Calculated properties

| crystal | system | functional | remark | log10 of the uptake rate ratio of W(110) to Si3N4 at 150 °C | log10 of the uptake rate ratio of W(110) to Si3N4 at 250 °C | log10 of the uptake rate ratio of W(110) to Si3N4 at 350 °C |
|---|---|---|---|---|---|---|
| bare W(110) versus amorphous Si3N4 with surface densities of 4.3 nm⁻² NH2 and 4.3 nm⁻² NH | initial uptake of tetrakis(ethylmethylamido)hafnium after the inhibitor 3-hexyne (100 Pa; a full layer wherever it stays), precursor supplied at 10 Pa | transition-state theory on optB88-vdW//r2SCAN+rVV10 (no better than guessing on published processes) | r2SCAN+rVV10 missed its lab check on sticking probabilities; first steps on ideal surfaces, not a film's selectivity; one patch of a glass that a learned potential made; the slab has a lower form; this approach missed its lab check on selectivity; uptake on W(110) is rough | -23.6 | -21.0 | -18.2 |